Calculated properties

MnPd5 (P-62m), (10-10) surface, ending in 2 Pd over MnPd by r²SCAN => Pd surface-atom displacement along the outward normal, referenced to the slab center -0.07 Å